Computed values

[HSE06 ΔSCF on r2SCAN+rVV10 geometries] bare wurtzite ZnO(101̄0) surface, Cl atom (bonded to 2 Zn of the surface) of reacted MoO2Cl2 (split into ClMoO2 (on O and Zn) and Cl (on Zn)), adsorption density 0.75 nm⁻² (remark: its lab check passed, but had no case like this; other products may be lower): Cl 2p3/2 core ionization energy (relative to the vacuum level of the surface with no adsorbate, calibrated using one experimental peak) = 203.61 eV
[RPBE ΔSCF on r2SCAN+rVV10 geometries] bare C54-TiSi2(001), Cl atom (in Cl3Mo; bonded to Mo) of reacted MoCl5 (split into Cl3Mo (on Si and Ti) and 2 × Cl (on Ti)), coverage 0.64 per nm² (remark: its lab check passed, but had no case like this; the thin slab distorts; the surface is metastable, as it has a lower form; may be in another magnetic state; other products may be lower): Cl 2p3/2 binding energy (referenced to the Fermi level, calibrated to one measured line) = 197.41 eV
[PBEsol ΔSCF on HSE06 geometries] SiO₂/Si(110), added Cl atom (bonded to 1 Si at 2.01 Å; 4.9 Å into the amorphous SiO2 from the interface) at a Si dangling bond (backed by three O) with added Cl (charge 0; 4.6 Å into the amorphous SiO2 from the interface) in a stack (remark: atoms' shifts narrowly missed their lab check; one small model of the interface): Si-VBM-referenced Cl 2p3/2 binding energy Eb with single-line calibration to experiment = 199.58 eV
[r2SCAN ΔSCF on r2SCAN+rVV10 geometries] bare 4H-SiC(11-20), Cl atom (in Cl3Si; bonded to Si; one of 2 alike) of reacted SiCl4 (split into Cl3Si (on C and Si) and Cl (on Si)), coverage 0.93 per nm² (remark: its lab check passed, but had no case like this; other products may be lower): Cl 2p3/2 core ionization energy (relative to the vacuum level of the surface with no adsorbate, calibrated using one experimental peak) = 205.65 eV